1. reaction Ru(C2H5)Cp(CO)2* → Ru(C2H4)Cp(CO)2* + H* on Ru(0001) precovered with 5.0 C2H5 per nm², surface cell area 1.59 nm²: r2SCAN+rVV10//rev-vdW-DF2 (remark: the same calculation in rev-vdW-DF2 missed its lab check on clean surfaces' barriers; the layer rearranges into a higher form than its reference, and a lower one may exist; the search may have missed a lower arrangement of the layer) forward activation barrier from the adsorbed reactant 1.13 eV, transition-state energy relative to the gas-phase reactant -0.48 eV
2. surface reaction HCOOH_ads → COOH_ads + H_ads on Mo(110) with 8.9 × 10¹⁴ cm⁻² of preadsorbed Cl, surface cell area 1.12 nm²: rev-vdW-DF2 (remark: this method missed its lab check on clean surfaces' barriers; the layer rearranges into a higher form than its reference, and a lower one may exist) forward activation barrier from the adsorbed reactant 1.18 eV, reverse activation barrier from the separately adsorbed products 1.04 eV, transition-state energy relative to the gas-phase reactant 0.94 eV